Q: What does r²SCAN give for a complex of B incorporated on the C sublattice and Si on the C site (B_C–Si_C) in 4H-silicon carbide (global-minimum configuration found for each charge state) (remark: not checked against measurements)?
A: The (+1/0) donor level above the valence band is 0.65 eV, the linear pressure coefficient of ε(+1/0) − E_VBM is 11 meV/GPa and the shift per unit pressure of the (+1/0) trap depth measured from the conduction band edge, EC − ET is -8 meV/GPa.

Q: What does r2SCAN+rVV10 with HSE06 band edges give for the Cl interstitial (Cl_i) in rhombohedral bismuth selenide (R-3m, No. 166) (remark: a lower state may be missing; the guest may have taken a host atom's site; spin-orbit coupling matters here, and is left out; this method missed its lab check)?
A: The (+1/-1) transition level above the valence band is 0.32 eV and the (+1/-1) transition level below the conduction band is 0.49 eV.